DFT results

formula  space group  theory  result  experiment
Al2 F12 Ga1 Na3  P1  r2SCAN meta-GGA  ε<sub>∞</sub> 1.77; frequency of the lowest-lying optical mode 36 cm-1; highest zone-centre phonon wavenumber with the longitudinal-optical (LO) correction 758 cm-1  -
Be1 La2 O4  P2<sub>1</sub>/c  r2SCAN meta-GGA  ε<sub>∞</sub> 4.51; frequency of the softest optical mode at the Brillouin-zone center 67 cm-1; highest zone-centre phonon wavenumber with the longitudinal-optical (LO) correction 864 cm-1; mean infrared-active phonon frequency 145 cm-1  -
As1 Be1 Li1  P4/nmm  r2SCAN meta-GGA  ε<sub>∞</sub> 8.08; frequency of the softest optical mode at the Brillouin-zone center 123 cm-1; highest zone-centre phonon wavenumber with the longitudinal-optical (LO) correction 571 cm-1; lowest polar phonon frequency 214 cm-1; birefringence in the static limit 0.69  -
magnesium hexafluorosilicate  R-3  r2SCAN meta-GGA  ε<sub>∞</sub> 1.89; frequency of the softest optical mode at the Brillouin-zone center 108 cm-1; highest zone-centre phonon wavenumber with the longitudinal-optical (LO) correction 863 cm-1  -
scandium oxyiodide  Pmmn  r2SCAN meta-GGA  ε<sub>∞</sub> 4.50  -
Li1 Rh1 Se2  P-3m1  r2SCAN meta-GGA  ε<sub>∞</sub> 15.17; frequency of the softest optical mode at the Brillouin-zone center 179 cm-1; highest zone-centre phonon wavenumber with the longitudinal-optical (LO) correction 339 cm-1  -
potassium sodium hexafluorosilicate  R3  r2SCAN meta-GGA  ε<sub>∞</sub> 1.80; frequency of the lowest-lying optical mode 59 cm-1; highest zone-centre phonon wavenumber with the longitudinal-optical (LO) correction 811 cm-1; Pekar factor 1/ε<sub>∞</sub> − 1/ε_0 0.391  -
Sr3Ru(CN)4  P1  r2SCAN meta-GGA  ε<sub>∞</sub> 5.17  -
lithium niobate-type magnesium titanate  -  HSE06 hybrid DFT  ε<sub>∞</sub> 4.34; frequency of the softest optical mode at the Brillouin-zone center 246 cm-1; highest zone-centre phonon wavenumber with the longitudinal-optical (LO) correction 851 cm-1  -
Cl4 Cs2 Se1 Zr1  Cmcm  r2SCAN meta-GGA  ε<sub>∞</sub> 3.29; frequency of the lowest-lying optical mode 29 cm-1; highest zone-centre phonon wavenumber with the longitudinal-optical (LO) correction 310 cm-1; largest principal refractive index 2.05; largest principal value of Z*(Zr) 7.66 e  -
zabuyelite (lithium carbonate)  C2/c  r2SCAN meta-GGA  ε<sub>∞</sub> 2.34; frequency of the lowest-lying optical mode 97 cm-1; highest zone-centre phonon wavenumber with the longitudinal-optical (LO) correction 1624 cm-1; Pekar factor 1/ε<sub>∞</sub> − 1/ε_0 0.237  -
PbTiF6  R-3m  r2SCAN meta-GGA  ε<sub>∞</sub> 3.08; frequency of the softest optical mode at the Brillouin-zone center -48 cm-1; highest zone-centre phonon wavenumber with the longitudinal-optical (LO) correction 681 cm-1  -
As3 Be4 K1  P4/mmm  r2SCAN meta-GGA  ε<sub>∞</sub> 7.63; frequency of the softest optical mode at the Brillouin-zone center 85 cm-1; highest zone-centre phonon wavenumber with the longitudinal-optical (LO) correction 563 cm-1  -
Ho1 Na1 O6 Ti2  Pbcm  r2SCAN meta-GGA  ε<sub>∞</sub> 5.21; frequency of the softest optical mode at the Brillouin-zone center 63 cm-1; highest zone-centre phonon wavenumber with the longitudinal-optical (LO) correction 864 cm-1; mean infrared-active phonon frequency 139 cm-1  -
Ca1 Li1 N1  Pnma  r2SCAN meta-GGA  ε<sub>∞</sub> 5.28; frequency of the softest optical mode at the Brillouin-zone center 131 cm-1; highest zone-centre phonon wavenumber with the longitudinal-optical (LO) correction 627 cm-1; lowest polar phonon frequency 241 cm-1; birefringence in the static limit 0.11  -
CuAl(SO4)2  C2/m  r2SCAN meta-GGA  ε<sub>∞</sub> 2.59; frequency of the lowest-lying optical mode 30 cm-1; highest zone-centre phonon wavenumber with the longitudinal-optical (LO) correction 1281 cm-1; Pekar factor 1/ε<sub>∞</sub> − 1/ε_0 0.206  -
B-tantalum pentoxide  -  r2SCAN meta-GGA  ε<sub>∞</sub> 5.14; frequency of the lowest-lying optical mode 85 cm-1; highest zone-centre phonon wavenumber with the longitudinal-optical (LO) correction 986 cm-1; largest principal refractive index 2.38; largest principal value of Z*(Ta) 8.07 e  Ta2O5 (phase not stated): electronic permittivity = 4.8
LuAgSe2  P-3m1  r2SCAN meta-GGA  ε<sub>∞</sub> 8.61  -
MgTiO(PO4)F  P212121  r2SCAN meta-GGA  ε<sub>∞</sub> 3.60; frequency of the softest optical mode at the Brillouin-zone center 100 cm-1; highest zone-centre phonon wavenumber with the longitudinal-optical (LO) correction 1114 cm-1; lowest polar phonon frequency 125 cm-1; birefringence in the static limit 1.78  -
potassium thioantimonate  R3c  r2SCAN meta-GGA  ε<sub>∞</sub> 3.62; frequency of the softest optical mode at the Brillouin-zone center 23 cm-1; highest zone-centre phonon wavenumber with the longitudinal-optical (LO) correction 393 cm-1; mean infrared-active phonon frequency 94 cm-1  -
Cl1 I1 K1  I4/mmm  r2SCAN meta-GGA  ε<sub>∞</sub> 3.27  -
Ag2 Pb1 Sn1 Te3  Pnma  r2SCAN meta-GGA  ε<sub>∞</sub> 21.16  -
In1 O6 Ta1 Ti1  P4<sub>2</sub>  r2SCAN meta-GGA  ε<sub>∞</sub> 5.39; frequency of the softest optical mode at the Brillouin-zone center 28 cm-1; highest zone-centre phonon wavenumber with the longitudinal-optical (LO) correction 837 cm-1; mean infrared-active phonon frequency 209 cm-1  -
LiAlO2  P41212  r2SCAN meta-GGA  ε<sub>∞</sub> 2.61  -
S4 Sc1 Ta1  I-4  r2SCAN meta-GGA  ε<sub>∞</sub> 4.79; frequency of the lowest-lying optical mode 71 cm-1; highest zone-centre phonon wavenumber with the longitudinal-optical (LO) correction 457 cm-1; largest principal refractive index 2.27; largest principal value of Z*(Sc) 4.10 e  -
Al1 K1 O6 Si2  C2  r2SCAN meta-GGA  ε<sub>∞</sub> 2.20; frequency of the lowest-lying optical mode 47 cm-1; highest zone-centre phonon wavenumber with the longitudinal-optical (LO) correction 1216 cm-1; Pekar factor 1/ε<sub>∞</sub> − 1/ε_0 0.241  Al1 K1 O6 Si2 (leucite, I41/a): electronic permittivity = 2.27 (above 10^12 Hz)
Pb3 Po2 Se1  P-3m1  r2SCAN meta-GGA  ε<sub>∞</sub> 27.80  -
Na<sub>4</sub>Al<sub>3</sub>Ge<sub>3</sub>O<sub>12</sub>I sodalite  -  r2SCAN meta-GGA  ε<sub>∞</sub> 2.46; frequency of the softest optical mode at the Brillouin-zone center 39 cm-1; highest zone-centre phonon wavenumber with the longitudinal-optical (LO) correction 965 cm-1; mean infrared-active phonon frequency 115 cm-1  -
P1 Te1 Y1  Pnma  r2SCAN meta-GGA  ε<sub>∞</sub> 14.74; frequency of the softest optical mode at the Brillouin-zone center 33 cm-1; highest zone-centre phonon wavenumber with the longitudinal-optical (LO) correction 398 cm-1  -
Na2 O3 Ti1  C2/c  HSE06 hybrid DFT  ε<sub>∞</sub> 2.93; frequency of the softest optical mode at the Brillouin-zone center -93 cm-1; highest zone-centre phonon wavenumber with the longitudinal-optical (LO) correction 893 cm-1  -
Ba4 O10 Pb3  Cmce  r2SCAN meta-GGA  ε<sub>∞</sub> 5.84; frequency of the softest optical mode at the Brillouin-zone center -22 cm-1; highest zone-centre phonon wavenumber with the longitudinal-optical (LO) correction 626 cm-1  -
Zr2TiGeO8  I-4  r2SCAN meta-GGA  ε<sub>∞</sub> 5.05; frequency of the lowest-lying optical mode 154 cm-1; highest zone-centre phonon wavenumber with the longitudinal-optical (LO) correction 834 cm-1; largest principal refractive index 2.29; largest principal value of Z*(Zr) 5.95 e  -